{"formula": "Ta2Si", "sg": "I4/mcm", "xc": "r²SCAN", "remark": "without LO-TO splitting", "highest-frequency Γ mode without LO–TO splitting [cm-1]": 434}